Calculated properties

Ag5Fe2F12 (C2/m) by r²SCAN+U → net spin moment 0.00 μB/atom
Ti2Mn2Co2GeSi (P-4m2) by DFT (r2SCAN) → electric field gradient (EFG) V_zz at silicon nuclei -0.021 ×10²¹ V/m², quadrupole asymmetry parameter for silicon 0.00
Ca₂Au₃ (Immm) by DFT (r2SCAN) → single-crystal elastic constant C44 19.2 GPa, single-crystal elastic constant C55 25.5 GPa, single-crystal elastic constant C66 40.0 GPa
Pd2InS3 (P-3m1) by DFT (r2SCAN) → Drude plasma frequency 2.69 eV, √⟨v_F²⟩ 3.70 ×10⁵ m/s, ρλ 28.3 ×10⁻¹⁶ Ω m², smallest principal plasma frequency 2.00 eV, ω_p,max 2.98 eV, ρλ product along the best axis 23.3 ×10⁻¹⁶ Ω m²
NaAl(CN₂)₂ (Pbcn) by DFT (r2SCAN) → 3p orbital population per Al atom (occupied states) 1.0, mean energy of the filled aluminum 3p states measured from the valence band edge -5.80 eV, 2p orbital population per C atom (occupied states) 1.9, mean energy of the filled carbon 2p states measured from the valence band edge -4.83 eV, 2p orbital population per N atom (occupied states) 4.1, mean energy of the filled nitrogen 2p states measured from the valence band edge -3.50 eV
Sc₃ZnGa₃Ge₂ (P6̄2m) by DFT (r2SCAN) → interband ε_2 averaged over 800–2500 nm 37
Li₄Pt₃O₈ (R3̄m) by r²SCAN with spin–orbit coupling → spin-splitting energy ΔE (VB) 0.00 meV, valence-band spin-splitting strength α_v 0.00 eV Å, conduction-band spin splitting 0.00 meV, conduction-band spin-splitting coefficient α 0.00 eV Å
BaCu₃S₃ (Pm3̄n) by DFT (r2SCAN) → mean net atomic charge of Ba from Bader analysis 1.52 e, mean net atomic charge of Cu from Bader analysis 0.46 e, mean net atomic charge of S from Bader analysis -0.96 e